{"formula": "Cu2Al2Se3S", "sg": "Pm, #6", "xc": "r2SCAN meta-GGA", "mean bond length at the Se site for 3-fold coordination [Å]": 2.370, "mean bond length at the S site for 3-fold coordination [Å]": 2.237}
{"formula": "ZnGa2Se3S", "sg": "Cm", "xc": "HSE06 hybrid DFT", "mean bond length at the Se site for 3-fold coordination [Å]": 2.440, "mean bond length at the S site for 3-fold coordination [Å]": 2.327}
{"formula": "ZnIn3PTe3Se", "sg": "P1, #1", "xc": "HSE06 hybrid DFT", "mean bond length at the Se site for 3-fold coordination [Å]": 2.584}
{"formula": "W4TeSe7", "sg": "Cm", "xc": "r2SCAN+rVV10", "mean bond length at the Se site for 3-fold coordination [Å]": 2.534, "mean bond length at the Te site for 3-fold coordination [Å]": 2.705}
{"formula": "Ti3Se2S4", "sg": "C2/m, #12", "xc": "r2SCAN+D3(BJ)", "mean bond length at the Se site for 3-fold coordination [Å]": 2.544, "mean bond length at the S site for 3-fold coordination [Å]": 2.416}
{"formula": "AgAlSiTeSe3", "sg": "P1", "xc": "r2SCAN meta-GGA", "mean bond length at the Se site for 3-fold coordination [Å]": 2.466}
{"formula": "In2Ga2Se3Te", "sg": "Cm, #8", "xc": "r2SCAN+D3(BJ)", "mean bond length at the Se site for 3-fold coordination [Å]": 2.574}
{"formula": "BeInAlTe2Se2", "sg": "C2, #5", "xc": "DFT (PBEsol)", "mean bond length at the Se site for 3-fold coordination [Å]": 2.432, "mean bond length at the Te site for 3-fold coordination [Å]": 2.614}
{"formula": "Cs3Bi3SeS5", "sg": "Cm, #8", "xc": "r2SCAN meta-GGA", "mean bond length at the Se site for 3-fold coordination [Å]": 2.971, "mean bond length at the S site for 3-fold coordination [Å]": 2.868}
{"formula": "TiTe2Se", "sg": "P2_1/m, #11", "xc": "r2SCAN+D3(BJ)", "mean bond length at the Se site for 3-fold coordination [Å]": 2.612, "mean bond length at the Te site for 3-fold coordination [Å]": 2.832}
{"formula": "Sn2PtSe5S", "sg": "Cm, #8", "xc": "r2SCAN+rVV10", "mean bond length at the Se site for 3-fold coordination [Å]": 2.639, "mean bond length at the S site for 3-fold coordination [Å]": 2.529}
{"formula": "Sn2Ge2STeSe2", "sg": "Pm, #6", "xc": "r2SCAN+rVV10", "mean bond length at the Se site for 3-fold coordination [Å]": 2.664, "mean bond length at the Te site for 3-fold coordination [Å]": 2.751}
{"formula": "Ge4Se3S", "sg": "Pm, #6", "xc": "r2SCAN+rVV10", "mean bond length at the Se site for 3-fold coordination [Å]": 2.555, "mean bond length at the S site for 3-fold coordination [Å]": 2.446}
{"formula": "Ga2Se3", "sg": "C2/m, #12", "xc": "r2SCAN+D3(BJ)", "mean bond length at the Se site for 3-fold coordination [Å]": 2.491}
{"formula": "ZrWSn2Se8", "sg": "C2/m, #12", "xc": "r2SCAN meta-GGA", "mean bond length at the Se site for 3-fold coordination [Å]": 2.691}
{"formula": "Pt3S2Se2Te2", "sg": "Cm, #8", "xc": "DFT (PBEsol)", "mean bond length at the Se site for 3-fold coordination [Å]": 2.552}
{"formula": "Pb3Zn3TeSe5", "sg": "Cm, #8", "xc": "rVV10", "mean bond length at the Se site for 3-fold coordination [Å]": 2.595, "mean bond length at the Te site for 3-fold coordination [Å]": 3.006}
{"formula": "Ga2TeSe2", "sg": "Cm, #8", "xc": "r2SCAN+D3(BJ)", "mean bond length at the Se site for 3-fold coordination [Å]": 2.515, "mean bond length at the Te site for 3-fold coordination [Å]": 2.671}
{"formula": "WAlSeS3", "sg": "Amm2", "xc": "r2SCAN meta-GGA", "mean bond length at the Se site for 3-fold coordination [Å]": 2.488}
{"formula": "WAlSe3S", "sg": "Amm2, #38", "xc": "r2SCAN meta-GGA", "mean bond length at the Se site for 3-fold coordination [Å]": 2.560}
{"formula": "In3GaTe2Se2", "sg": "Cm, #8", "xc": "r2SCAN+D3(BJ)", "mean bond length at the Se site for 3-fold coordination [Å]": 2.616}
{"formula": "HfSnPtSe5S", "sg": "P1", "xc": "r2SCAN+rVV10", "mean bond length at the Se site for 3-fold coordination [Å]": 2.643}
{"formula": "WMo2SSe5", "sg": "Cm, #8", "xc": "r2SCAN+rVV10", "mean bond length at the Se site for 3-fold coordination [Å]": 2.527}
{"formula": "Nb4Se3S5", "sg": "Cm, #8", "xc": "r2SCAN+D3(BJ)", "mean bond length at the Se site for 3-fold coordination [Å]": 2.599, "mean bond length at the S site for 3-fold coordination [Å]": 2.473}